DFT results

Q: What does r²SCAN give for PdInF5 (C2/c, no. 15)?
A: The E_f is -2.1 eV atom⁻¹.

Task: estimate the HSE06 result for Cs3TlSc2Te6 (C2/c, no. 15).
Answer: E_f -1.1 eV atom⁻¹

Q: What does r²SCAN+U give for Cr2TcO6 (P4_2/mnm, no. 136)?
A: The E_f is -2.0 eV atom⁻¹.

Q: What does r²SCAN+U give for MoAsO4 (P21/c)?
A: The E_f is -1.7 eV atom⁻¹.